TASK gives Ga₄SbBi₃ (#215) (remark: doubtful) a 589 nm refractive index of 3.437.
r2SCAN predicts that intermetallic Mn₂Au₅ (#12) (ferromagnetic configuration) (remark: doubtful: two programs disagree under PBEsol) has a 589 nm refractive index of 1.917 and a 193 nm refractive index of 1.222.
PBEsol predicts that MoIr (R-3m) (remark: doubtful: two programs disagree under PBEsol) has a 589 nm refractive index of 4.117, an optical constant k at λ = 589 nm of 5.072 and an optical constant k at λ = 193 nm of 2.905.
PBEsol predicts that BaLuCuCoO₅ (#99) (remark: doubtful) has a 589 nm refractive index of 1.849, a 193 nm refractive index of 2.022 and an optical constant k at λ = 193 nm of 0.849.
rev-vdW-DF2 gives platinum selenide (Pt₂Se₃) (#63) (remark: doubtful) a 589 nm refractive index of 3.477.
rev-vdW-DF2 predicts that PdO₂F₅ (#1) (at a pressure of 0.5 GPa) (remark: doubtful) has a 589 nm refractive index of 1.641 and an optical constant k at λ = 589 nm of 1.575.
r2SCAN gives hafnium tantalum tungsten nitride (Hf₃Ta₂WN₆) (#156) (uniaxial [112̄0] strain of +3%) a 589 nm refractive index of 2.912 and a 193 nm refractive index of 2.523.
PBEsol gives intermetallic Ag₂AuCu₅ (#38) (at a pressure of 15 GPa) (remark: doubtful: two programs disagree under PBEsol) a 589 nm refractive index of 1.097 and a 193 nm refractive index of 1.163.
PBEsol gives SbNiF6 (R-3) a 589 nm refractive index of 1.030, an optical constant k at λ = 589 nm of 1.788, a 193 nm refractive index of 1.484 and an optical constant k at λ = 193 nm of 0.541.
rev-vdW-DF2 gives GeSe (#139) (remark: doubtful) a 589 nm refractive index of 4.585. As measured, GeSe (Pnma) has a refractive index of 4.25 (at 589 nm).
PBEsol predicts that intermetallic TaNi₆Cd (#123) (remark: doubtful: two programs disagree under PBEsol) has a 589 nm refractive index of 2.925.
PBEsol predicts that intermetallic V₂Sn (#63) (remark: doubtful: the cells may differ in a second way, such as a distortion that only some of them made, so their differences needn't come from the stated change) has a 589 nm refractive index of 4.039, a 193 nm refractive index of 1.682 and an optical constant k at λ = 193 nm of 2.514.
r2SCAN gives niobium vanadium carbide (NbV₂C) (#63) a 589 nm refractive index of 3.996, a 193 nm refractive index of 1.627 and an optical constant k at λ = 193 nm of 2.582.
r2SCAN predicts that intermetallic Au₃Al (#139) has a 589 nm refractive index of 1.908 and an optical constant k at λ = 193 nm of 1.480.
PBEsol gives HgGeSe (#11) (remark: doubtful) a 589 nm refractive index of 4.005.
rev-vdW-DF2 predicts that orthorhombic GeTe (at a pressure of 1 GPa) (remark: doubtful) has a 589 nm refractive index of 2.734. Experimentally, GeTe (R3m) at ambient pressure has a refractive index of 6.
r2SCAN predicts that Ta5Mn4Ni (P4/mmm) (at 16 GPa) (remark: doubtful: two programs disagree under PBEsol) has a 589 nm refractive index of 4.661, an optical constant k at λ = 589 nm of 3.037 and an optical constant k at λ = 193 nm of 3.238.
PBEsol gives Cu4FeAl5 (P4/mmm) (remark: doubtful) a 589 nm refractive index of 2.902 and a 193 nm refractive index of 1.179.
PBEsol predicts that Pb₆S₂SeTe₃ (#12) (+1.5% (001) biaxial strain) (remark: doubtful) has a 589 nm refractive index of 6.090.
r2SCAN gives VZrCN (#99) (in the unit cell of TiZrCN) a 589 nm refractive index of 2.782, a 193 nm refractive index of 2.019 and an optical constant k at λ = 193 nm of 1.884.
r2SCAN gives copper vanadium oxide (CuVO₃) (#204) (+1.6% (111) biaxial strain) a 589 nm refractive index of 1.515, a 193 nm refractive index of 1.671 and an optical constant k at λ = 193 nm of 1.117.
PBEsol predicts that intermetallic W₅Mo₇ (#10) (+2% (001) biaxial strain) (remark: doubtful) has a 589 nm refractive index of 4.310.
LDA predicts that intermetallic Mg₂Y₃ (#123) (at a pressure of 6 GPa) (remark: doubtful) has a 589 nm refractive index of 2.977 and a 193 nm refractive index of 1.088.
r2SCAN predicts that B2 TiRu (#221) (+6.75% shear, axes [110] and [001]) (remark: doubtful: two programs disagree under PBEsol) has a 589 nm refractive index of 5.473 and an optical constant k at λ = 193 nm of 2.858.
r2SCAN gives copper niobium sulfide (CuNbS₃) (#148) (remark: doubtful: two programs disagree under PBEsol) a 589 nm refractive index of 2.819.
r2SCAN predicts that HfZrCN (#99) has a 589 nm refractive index of 1.453, a 193 nm refractive index of 2.260 and an optical constant k at λ = 193 nm of 1.755.
r2SCAN predicts that Al₅N₃As₂ (#139) (remark: doubtful) has a 589 nm refractive index of 2.745 and an optical constant k at λ = 193 nm of 2.312.
PBEsol predicts that vanadium chromium carbide (V₂CrC₂) (#36) has a 589 nm refractive index of 3.238, a 193 nm refractive index of 1.958 and an optical constant k at λ = 193 nm of 2.796.
PBEsol gives Mn₆BSi₂ (#189) (spin polarization neglected) a 589 nm refractive index of 2.886, a 193 nm refractive index of 1.927 and an optical constant k at λ = 193 nm of 1.994.
PBEsol+D3 gives aluminum bismuth selenide (AlBiSe) (#62) (remark: doubtful) a 589 nm refractive index of 4.484 and an optical constant k at λ = 589 nm of 0.839.
r2SCAN predicts that Ag₂HgSnS₃Se (#6) (remark: doubtful) has a 589 nm refractive index of 2.565.
PBEsol predicts that MoZrCN (#99) has a 589 nm refractive index of 2.206, a 193 nm refractive index of 2.118 and an optical constant k at λ = 193 nm of 1.982.